Computed values

DFT-LDA run on Sc₅SeS₄ in R3̄m, #166 finished: density of states within about 0.2 eV of the Fermi level = 0.522 states/eV per atom
TM run on MnIr8 in I4/mmm finished: density of states within about 0.2 eV of the Fermi level = 0.877 states/eV per atom, spin polarisation near the Fermi level = 0.86 %, largest spin moment on one atom = 2.723 μB
r2SCAN meta-GGA run on Mn5Fe in Cmmm (remark: doubtful: two programs disagree under PBEsol) finished: density of states within about 0.2 eV of the Fermi level = 0.604 states/eV per atom
HSEsol run on FeNi₅ in P4/mmm, #123, +3% biaxial (001) strain at constant perpendicular cell length finished: density of states within about 0.2 eV of the Fermi level = 0.465 states/eV per atom, spin polarisation near the Fermi level = -48.63 %, largest spin moment on one atom = 3.252 μB
vdW-DF3-opt2 run on ZrNbNi2Si4 in P4mm finished: density of states within about 0.2 eV of the Fermi level = 0.713 states/eV per atom
r2SCAN meta-GGA run on AlNi in C2/m, #12 finished: density of states within about 0.2 eV of the Fermi level = 0.377 states/eV per atom
r2SCAN meta-GGA run on MoP in P6₃/mmc, #194, +2% biaxial (0001) strain at constant perpendicular cell length finished: density of states within about 0.2 eV of the Fermi level = 0.422 states/eV per atom, mean Fermi velocity = 5.874 10⁵ m/s, energy relative to the unstrained cell = 15.56 meV/atom, mean in-plane stress, positive in tension = 8.518 GPa
r2SCAN meta-GGA run on MgPd3Cu2 in P-3m1, +4.5% biaxial strain in the (10-10) plane, other dimensions held finished: density of states within about 0.2 eV of the Fermi level = 0.212 states/eV per atom, energy relative to the unstrained cell = 51.21 meV/atom, mean in-plane stress, positive in tension = 11.72 GPa
rSCAN run on ZrGe₂ in P6/mmm, #191 finished: density of states within about 0.2 eV of the Fermi level = 0.520 states/eV per atom, mean Fermi velocity = 6.968 10⁵ m/s, energy relative to the P6222 structure = 419.7 meV/atom
DFT-LDA run on CrP2Se6 in R3 finished: density of states within about 0.2 eV of the Fermi level = 0.520 states/eV per atom, spin polarisation near the Fermi level = 85.64 %, largest spin moment on one atom = 2.506 μB
DFT-LDA run on Ag₃BiSe₄ in I4̄2m, #121, +2.4% equibiaxial strain in (001) finished: density of states within about 0.2 eV of the Fermi level = 0.586 states/eV per atom
DFT (PBEsol) run on UAuCu₄ in F4̄3m, #216, +2.4% [001] uniaxial strain (remark: not the ground state) finished: density of states within about 0.2 eV of the Fermi level = 1.806 states/eV per atom, spin polarisation near the Fermi level = 79.89 %, energy relative to the unstrained cell = 2.927 meV/atom, uniaxial stress, positive in tension = 2.864 GPa